Calculations on a gain peak (mostly the O-H stretch of OH bonded to Si) in the infrared difference spectrum (after less before, reacting groups only, field normal to the surface, 20 cm-1 line width) of the step O-H* + RuCpEt(CO)2 → O-Ru(C5H5)(CO)2* + C2H6 on α-cristobalite SiO2(101) with 4.9 single silanols per nm² (1.6 nm² cell) with r²SCAN+rVV10 (remark: such values missed their lab check in r2SCAN+rVV10; the product may have lower forms) yield a harmonic wavenumber of 3795 cm-1.

With PBEsol, we obtain for the band of the C-H stretch of CH bonded to two C and Hf (8 modes per cell) at the reacting site after the step Si-H* + Hf(MeCp)2Me(OMe) → Si-Hf(MeCp)2(OMe)* + CH4 on (2×1)-reconstructed Si(100) surface with each dimer atom capped by a single H (lateral cell size 1.2 nm²) (remark: the product may have lower forms) a harmonic wavenumber (intensity-weighted mean) of 3134 cm-1.

With rev-vdW-DF2, we obtain for the band of the rock of SiH3 bonded to N (mixed with the bend of NH bonded to two Si; one mode per cell) at the reacting site after the step N-H* + SiH3(NiPr2) → N-SiH3* + HNiPr2 on (0001) face of beta-Si3N4 carrying 6.0 NH2 sites and 6.0 NH sites per nm² (lateral cell size 1.5 nm²) (remark: such values missed their lab check in r2SCAN+rVV10; the product may have lower forms) a harmonic wavenumber of 710 cm-1.

Calculations on the band of the symmetric Si-Cl stretch of Cl bonded to Si (mixed with the Si-Si stretch of Si bonded to three Cl and Si; the highest in wavenumber of 3 such; one mode per cell) at the reacting site after the step O-H* + Si2Cl6 → O-Si(SiCl3)Cl2* + HCl (SiCl3 = trichlorosilyl) on a-InGaZnO4 terminated by OH at an areal density of 6.9 nm⁻² (lateral cell size 1.2 nm²) with PBEsol (remark: such values missed their lab check in r2SCAN+rVV10; one small patch, and a learned potential made the glass; the product may have lower forms) yield a harmonic wavenumber of 594 cm-1.

With r²SCAN+rVV10, we obtain for a gain peak (mostly the up-and-down vibration of H bonded to three Ru) in the infrared difference spectrum (after less before, reacting groups only, field normal to the surface, 20 cm-1 line width) of the step MeOH → OMe* + H* (MeOH dissociates at a bond to H) on O/Ru(0001) at θ = 1/4 ML, hcp hollow sites, (2×2) (lateral cell size 1.0 nm²) (remark: such values missed their lab check in r2SCAN+rVV10; the product may have lower forms) a harmonic wavenumber of 1189 cm-1.

With r²SCAN+rVV10, we obtain for the band of the Si-O stretch of O bonded to three Al and Si (mixed with the symmetric Al-O stretch of O bonded to three Al and Si; one mode per cell) at the reacting site after the step SiMe3(NMe2) → SiMe3* + NMe2* on bare α-Al2O3(0001) (1.4 nm² cell) (remark: such values missed their lab check in r2SCAN+rVV10; other bonds also changed, which the equation doesn't show; the product may have lower forms; less sure, as it couples to atoms that were held) a harmonic wavenumber of 712 cm-1 and a harmonic wavenumber with D in place of H of 706 cm-1.